Computed values

Compound	Case	Functional	Remark	N$_{s}$↑ − N$_{s}$↓ in the atom's PAW sphere [electrons]	p-projected spin density integrated over the atomic PAW sphere [electrons]	d-projected spin population within the atomic PAW sphere [electrons]
non-crystalline InGaZnO$_{4}$	Ga atom (neighbours O at 1.84, 1.85 and 1.89 Å; nearest metal Zn at 2.90 Å; 1.97 Å from the defect) with the most spin in its sphere at an O vacancy holding one H (charge 0; as H on metal; the missing O was bonded to 1 In, 1 Ga and 2 Zn; nearest metals Ga at 2.0 Å, Zn at 2.2 Å, In at 2.3 Å, Zn at 2.4 Å and In at 3.5 Å)	HSE06 on r2SCAN geometries	a learned potential made the glass; it may ionize in a larger cell; this form is never the stable one in HSE06	0.175	0.119	0.003